Calculated properties

Within CCSD(T)//ωB97X-D3(BJ), the gas-phase ligand exchange GeCl4 + AlH3 → GeHCl3 + AlH2Cl (remark: not checked against measurements) is found to have a molar reaction enthalpy ΔrH at T = 298 K of -106.0 kJ mol⁻¹.
defect-free O site near the all-amorphous interface of Al2O3 on InGaZn4O7 (1.9 Å into the amorphous Al2O3 from interface 1, total charge +1, reaction: O-H → H on another O, sought towards the channel's middle) was studied in r2SCAN + harmonic transition-state theory (remark: one path at one site in one model; only H's modes are counted; no tunnelling; not checked against measurements), where its KIE (kH/kD) of the forward reaction at 125 °C equals 3.1 and its KIE (kH/kD) of the forward reaction at 400 °C equals 2.2.
Within RPBE//rev-vdW-DF2, Rh3P2 [P-4m2, tetragonal] (remark: not checked against measurements; has imaginary modes) is found to have a free energy of formation from the elements (solid Rh + black phosphorus) at 200 °C, harmonic approximation of -0.689 eV per atom, a free energy of formation from the elements (solid Rh + black phosphorus) at 300 °C, harmonic approximation of -0.692 eV per atom and a free energy of formation from the elements (solid Rh + black phosphorus) at 400 °C, harmonic approximation of -0.694 eV per atom.
MoO2Cl2 adsorbed on a full inhibitor layer of aniline (bound by aniline + OH* → C6H6N* + H2O; 2.3 per nm²), less one molecule per cell, on hydroxylated monoclinic ZrO2(-111), with 4.5 bridging OH per nm² (1.33 nm² cell) was studied in optB88-vdW//r2SCAN+rVV10 (remark: not checked against measurements; includes a rearrangement of the surface), where its molecular adsorption energy, E(surface + molecule) − E(surface) − E(molecule) equals -2.04 eV.
The W_Cu + O_i defect complex in Cu [Fm-3m, cubic] (108-site supercell, 4.11 Å apart, sharing 1 host neighbour, O beside 6 Cu) was studied in DFT (r2SCAN), where its shortest O-Cu interatomic distance equals 1.94 angstrom.
the reaction SiH3OC(CH3)(CHC(CH3)(O))* → acac* + SiH3* on Co/Si-terminated CoSi2(110) (acac: acetylacetonate) was studied in rev-vdW-DF2 (remark: it probably has a faster way to split), where its O-Si bond length in the transition state (breaking bond) equals 1.98 angstrom, its TS imaginary mode frequency with a frozen slab (absolute value) equals 285 cm⁻¹, its total net Bader charge of the adsorbed species in the TS geometry equals -1.99 e and its zero-point vibrational energy correction to the forward reaction barrier equals -0.07 eV.
Within RPBE on r2SCAN+rVV10 geometries, lone tantalum atom on a free-standing one-layer 1T-PtSe2 membrane with one missing Se atom in the top face (remark: the same calculation in r2SCAN+rVV10 missed its lab check; may not be converged) is found to have a relative energy of the permeation transition state (reference: isolated atom) of -3.43 eV.
An O atom (bonded to 1 In, 1 Ga and 1 Zn; 3.79 Å from the defect) at interstitial H (charge -1; as a hydroxyl; nearest metals In at 2.4 Å, Zn at 2.5 Å, In at 2.5 Å, In at 2.8 Å and In at 2.9 Å) in amorphous In-Ga-Zn oxide (In:Ga:Zn = 4:1:1) was studied in LAK on r2SCAN geometries (remark: such values missed their lab check; a learned potential made the glass; metals trap two of the electrons, and in HSE06 such forms are almost never as stable as charge +1; includes a lasting rearrangement of the glass), where its ¹⁷O C_Q equals 4.14 MHz.
Within r2SCAN+rVV10, the reaction SiH2* → SiH* + H* (decomposition of an adsorbed fragment; the group's H moves to a surface Ge atom that is bonded to its site) bridging neighbouring atoms of two dimers in one row (Ge and Ge) on otherwise clean Ge(001)-2×1 (2.56 nm² cell) (remark: not checked against measurements) is found to have an energy change of the reaction of 0.38 eV and an E_rxn to the product, at the best site located of -0.26 eV.
A Ni_i center in wurtzite GaN [P63mc, hexagonal] (in the lowest form on its migration path) was studied in hybrid DFT (HSE06) (remark: a rival form or path lies close; not checked against measurements), where its relaxation volume at charge +2, Fermi level at the top of the valence band equals 9.9 Å³ and its relaxation volume of the defect with charge +2, electron chemical potential at the CBM equals 22.1 Å³.
Within DFT (r2SCAN), a Mg_Ga center in β-Ga2O3 (octahedral Ga site, charge -1) is found to have a d(Mg–O) to the closest O atom of 1.99 angstrom, a spring constant for stretching between magnesium and the closest oxygen atom of 4.9 eV/Å², a 2nd to 3rd shortest Mg–O interatomic distance of 2.03 angstrom, a bond-stretching force constant between magnesium and each of its 2nd to 3rd closest oxygen atoms of 3.9 eV/Å², a separation between magnesium and its 4th closest neighboring oxygen atom of 2.08 angstrom and a bond-stretching force constant k between Mg and its 4th closest O atom of 2.5 eV/Å².
A surface O atom (bonded to H and 3 Y; level with the surface's top heavy atom; one of 3 alike) of bixbyite (Ia-3) Y2O3 with a hydroxylated (111) face carrying bridging OH at an areal density of 3.1 nm⁻² was studied in r2SCAN+rVV10, where its d(O–H) equals 0.96 angstrom, its distance from O to its nearest bonded Y neighbour equals 2.41 angstrom and its max. O-Y bond distance equals 2.80 angstrom.
Within r2SCAN on HSE06 geometries, the V_N-Si_N complex in β-Si3N4 [P63/m, hexagonal] (charge -1, spin 1/2, on the N site with 3 Si at a mean 1.74 Å and the N site with 3 Si at a mean 1.74 Å, about C1 symmetry, nucleus: N with 3 Si at 1.73 to 1.74 Å, 6.03 Å from the atom with the most spin) (remark: this charge is never the stable one) is found to have a CQ(¹⁴N) of -2.51 MHz and a Voronoi atomic spin population ρ of 0.017 electrons.
the gas-phase dissociative ionization e⁻ + GeH(OMe) → GeH + OCH3⁺ (rearranged) + 2 e⁻ was studied in CCSD(T)//ωB97X-D3(BJ) (remark: not checked against measurements), where its 0 K thermochemical limit for the reaction equals 10.98 eV.
Within r2SCAN+rVV10, AbA BcB-stacked Janus bilayer WSSe (Se-W-S/S-W-Se) (sites lettered from the bottom, anions in capitals, in an applied vertical field D/ε0, positive upward, atoms held fixed, steps are vacuum above minus below, without the applied field's own drop) (remark: not checked against measurements) is found to have a dipole potential step at E_ext = -2 V/nm of -2192.7 mV, a dipole potential step at E_ext = -1 V/nm of -1128.0 mV, a dipole potential step at E_ext = -0.4 V/nm of -489.3 mV, a dipole potential step at E_ext = 0 V/nm of -63.4 mV, a dipole potential step at E_ext = 0.4 V/nm of 362.5 mV and a dipole potential step at E_ext = 1 V/nm of 1001.2 mV.
the gas-phase dissociative ionization e⁻ + Ru(dmbd)(CO)3 → Ru(CO)3 + dmbd⁺ + 2 e⁻ (dmbd: 2,3-dimethylbutadiene) was studied in B2GP-PLYP-D3(BJ)//ωB97X-D3(BJ) (remark: not checked against measurements), where its 0 K thermochemical limit for the reaction equals 11.50 eV.
Y/F co-substituted tetragonal ZrO2 of space group P42/nmc, with Y on 12.5% of cation sites and F on 6.25% of anion sites (stress-free, one quasi-random Zr28Y4O60F4 cell) was studied in DFT (PBEsol) (remark: the same calculation in r2SCAN+rVV10 missed its lab check; the tetragonal cell is distorted, and is tetragonal only on average), where its mean static dielectric constant at fixed strain equals 49.0, its smallest principal static relative permittivity, strain-clamped equals 21.9, its middle eigenvalue of the static dielectric tensor at fixed strain equals 51.0 and its largest principal static dielectric constant at fixed strain equals 74.2.
Mo(CO)6 adsorbed on a full inhibitor layer of benzenethiol (bound by PhSH → C6H5* + S* + ½ H2; 2.0 per nm²), less one molecule per cell, on W(110) (clean surface) (1.48 nm² cell, gas at 10 Pa) was studied in transition-state theory on rev-vdW-DF2//r2SCAN+rVV10 (remark: not checked against measurements; with estimated vibrations), where its log10(equilibrium coverage) of the molecularly adsorbed species at 250 °C, as a fraction of sites and with reactions neglected equals -10.4.
Within ωB97M-V//ωB97X-D3(BJ), the gas-phase dissociative ionization e⁻ + TiClBr2 → TiClBr + Br⁺ + 2 e⁻ (remark: not checked against measurements) is found to have a 0 K thermochemical limit for the reaction of 15.30 eV.
Within optB88-vdW//r2SCAN+rVV10, BCl3 adsorbed on Si(100)-(2×1), with one Cl on each dimer atom (1.18 nm² cell) (remark: not checked against measurements) is found to have a molecular adsorption energy, E(surface + molecule) − E(surface) − E(molecule) of -0.34 eV.
Within ωB97M-V without VV10//ωB97X-D3(BJ), gaseous RuH(PF3)4 (name: hydridotetrakis(trifluorophosphine)ruthenium) (remark: not checked against measurements) is found to have a mean static electronic polarisability of 19.5 Å³.
Within ωB97M(2)//PBE0-D3(BJ), the gas-phase reaction ZnH(OEt) → ZnH2 + MeCHO (remark: not checked against measurements) is found to have a ΔH(298 K) of reaction of 107.0 kJ mol⁻¹.
Within HSE06//r2SCAN+rVV10, the hydroxylated (0001) surface of α-Al2O3 (15.3 bridging OH per nm²) after OH-to-Cl exchange of 15.3 per nm² (1.37 nm² cell) (remark: a rebuilt layer, which a real surface needn't reach) is found to have a vacuum-level shift ΔE_vac from the unmodified surface, with the slab-interior potential as reference of 2.61 eV.
Within HSE06 on r2SCAN geometries, the 90° Shockley partial on (0001) in AlN [P63mc, hexagonal] (Burgers vector 1/3⟨1-100⟩, line along ⟨11-20⟩, glide plane (0001), lowest core structure found, dipole array with cores 14 Å apart) (remark: this method missed its lab check) is found to have a highest occupied level relative to the bulk VBM, over both cores (bulk band gap 5.59 eV) of 1.48 eV and a lowest unoccupied level relative to the bulk VBM (over both cores, bulk band gap 5.59 eV) of 3.32 eV.